Q: What does r2SCAN+rVV10 with HSE06 band edges give for O incorporated on the Te sublattice (OTe) in CdMg3Te4 (#215) (ordered compound, μi set to the pure elements) (remark: not checked against measurements)?
A: The energy of defect formation with the Fermi level at the gap centre is -1.75 eV and the thermodynamically stable charge state at EF = E_VBM + Eg/2 is 0.00 e.